Computed values

compound	space group	system	method	remark	result
t-ZrO2 (001) slab in vacuum (P42/nmc, 6 cation layers)	-	indices for (a, b, c) = (3.6, 3.6, 5.2) Å, substitutional NH on O sites, 1 per 26 Å² on each side	one-shot HSE06 on r2SCAN+rVV10 orbitals and geometries	not checked against measurements	surface formation energy (mean of both faces, relative to the crystal and free NH3 and H2O at 0 K) 1.9 J/m2; energy with respect to the bulk monoclinic (P21/c) phase and isolated NH3 and H2O molecules at 0 K 612.0 meV per cation; parent-crystal ΔE vs. bulk monoclinic (P21/c) 96.6 meV per cation; substitution energy relative to the clean slab, per O replaced by NH, with NH3 as reactant and H2O as by-product (negative if exothermic) 1.045 eV
a free-standing (100) film of 8 cation layers cut from polar orthorhombic (Pmn21) HfO2	-	indexed on a 3.4 × 5.1 × 3.8 Å cell, bare	LDA on r2SCAN+rVV10 geometries	not checked against measurements	surface formation energy (mean of both faces) 2.1 J/m2; energy difference E − Em (m: bulk monoclinic P21/c phase) 726.4 meV per cation; parent-crystal ΔE vs. bulk monoclinic (P21/c) 101.0 meV per cation; size of the vacuum-level shift from one face to the other 0.01 eV
unsupported w-GaN(0001) film (P6_3mc, 6 cation layers)	-	2×2 periodicity, ion pairs adsorbed at 3 per 35 Å², NH2⁻ on the positive side and H⁺ on the negative side	r2SCAN+rVV10	not checked against measurements	surface formation energy (mean of both faces, relative to the crystal and free NH3 at 0 K) 0.6 J/m2; E − E(bulk P63mc wurtzite + free NH3) at 0 K 102.2 meV per cation; total-energy change per pair of compensating surface charges, relative to the bare film, with NH3 consumed (negative if favored) -4.308 eV
NbAl3(102) surface	I4/mmm, no. 139	axes: 3.8 × 3.8 × 8.6 Å	rev-vdW-DF2	not checked against measurements	surface formation energy 2.4 J/m2
a free-standing (001) film of 6 cation layers cut from brookite (Pbca) TiO2	-	indexed on a 9.2 × 5.4 × 5.1 Å cell, with 1 H2O taken up on each face per 50 Å² cell	PBEsol on r2SCAN+rVV10 geometries	the same calculation in r2SCAN+rVV10 missed its lab check	surface formation energy (mean of both faces, relative to the crystal and free H2O at 0 K) 0.6 J/m2; ΔE_ads per H2O vs. the bare slab (exothermic if negative) -1.206 eV
free-standing (100) slab of polar orthorhombic (Pca21) Hf0.5Zr0.5O2 with 6 cation layers	-	bare slab strained biaxially to -3%, with c as the polar axis and Hf planes alternating with Zr planes	PBEsol on r2SCAN+rVV10 geometries	not checked against measurements	surface formation energy (mean of both faces, relative to the equally strained crystal) 1.6 J/m2; total energy referenced to the zero-strain bulk monoclinic phase (space group P21/c) 524.0 meV per cation; total energy of the uncleaved crystal at matching strain relative to that of undeformed monoclinic bulk (space group P21/c) 124.8 meV per cation; vacuum level of the positively polarized surface relative to the negatively polarized surface -0.16 eV
free-standing (01-12)-cut membrane of corundum-structured Al2O3 (R-3c) comprising 8 cationic layers	-	1 adsorbed H2O per face per 24 Å² surface unit cell, indices based on a 4.8 × 4.8 × 13.0 Å unit cell	PBEsol on r2SCAN+rVV10 geometries	the same calculation in r2SCAN+rVV10 missed its lab check	surface formation energy (mean of both faces, relative to the crystal and free H2O at 0 K) 0.8 J/m2; ΔE_ads per H2O vs. the bare slab (exothermic if negative) -1.626 eV
free-standing (0001) film of 4 cation layers cut from layered hexagonal (P63/mmc) ZnO	-	bare slab, Miller indices for a 3.4 × 3.4 × 4.4 Å cell	r2SCAN on r2SCAN+rVV10 geometries	not checked against measurements	surface formation energy (mean of both faces) 0.5 J/m2; E − E_bulk(wurtzite, P63mc) 288.7 meV per cation; energy of the crystal that it was cut from relative to the bulk wurtzite (P63mc) phase 118.4 meV per cation; size of the vacuum-level shift from one face to the other 0.00 eV
Ni2Si(111) surface	Pnma, no. 62	outer planes as cut: Ni/Ni/Si/Si at depths of 0.0/0.2/0.7/0.9 Å, axes: 5.0 × 3.7 × 7.0 Å	r2SCAN+rVV10//rev-vdW-DF2	not checked against measurements	surface formation energy (at mid-range chemical potentials) 2.5 J/m2
CoSi(301) surface	P213, no. 198	outer planes as cut: Co/Co/Co/Co at depths of 0.0/0.2/0.3/0.5 Å	RPBE//rev-vdW-DF2	not checked against measurements	surface formation energy (at mid-range chemical potentials) 2.4 J/m2
Ni2Al3(10-12) surface	P-3m1, no. 164	outer planes as cut: Al/AlNi/AlNi/Al at depths of 0.0/0.7/1.3/2.0 Å, axes: 4.0 × 4.0 × 4.9 Å	rev-vdW-DF2	not checked against measurements	surface formation energy (at mid-range chemical potentials) 2.0 J/m2; surface formation energy (Al-poor limit) 2.0 J/m2; surface formation energy (Al-rich limit) 1.9 J/m2
free-standing (001)-cut membrane of rutile-structured SnO2 (P42/mnm) comprising 8 cationic layers	-	clean surface	r2SCAN+rVV10	not checked against measurements	surface formation energy (mean of both faces) 2.3 J/m2; excess energy over the rutile-type (P42/mnm) bulk crystal 821.6 meV per cation; size of the vacuum-level shift from one face to the other 0.00 eV
NbSi2(11-21) surface	P6422, no. 181	outer planes as cut: NbSi/Si/Si/NbSi at depths of 0.0/0.1/1.5/1.6 Å	RPBE//rev-vdW-DF2	not checked against measurements	surface formation energy 2.3 J/m2
unsupported w-AlN(10-10) film (P6_3mc, 2 cation layers)	-	clean surface	PBEsol on r2SCAN+rVV10 geometries	not checked against measurements; it may have no barrier to the lower form; only metastable	surface formation energy (mean of both faces) 2.2 J/m2; E − E_bulk(wurtzite, P63mc) 1062.9 meV per cation; size of the vacuum-level shift from one face to the other 0.00 eV
IrSi	Pnma	(101) surface, outer planes as cut: Ir2/Ir2/Si/Si at depths of 0.0/1.7/1.9/2.5 Å, axes: 5.6 × 3.3 × 6.3 Å	RPBE//rev-vdW-DF2	not checked against measurements	surface formation energy (at mid-range chemical potentials) 3.6 J/m2
Ru(10-15) surface	P63/mmc, no. 194	outer planes as cut: Ru/Ru/Ru/Ru at depths of 0.0/0.1/0.8/0.9 Å	RPBE//rev-vdW-DF2	not checked against measurements	surface formation energy 2.7 J/m2
CoSi2(223) surface	-	unreconstructed fluorite lattice, miscut from (111), terraces capped by a whole Si-Co-Si triple layer, third most favourable edge in PBEsol with chemical potentials halfway between their limits, 4-coordinate Co as the most undercoordinated atom, 1 Si atom missing per repeat compared with the bulk and terraces	r2SCAN+rVV10 on rescaled PBEsol geometries	not checked against measurements	surface formation energy (chemical potentials midway between the pure elements' limits) 2.3 J/m2